Calculated properties

1. palladium silver antimonide (Pd6Ag3Sb) in P2_1/m: r2SCAN calculated Eg 0.0 eV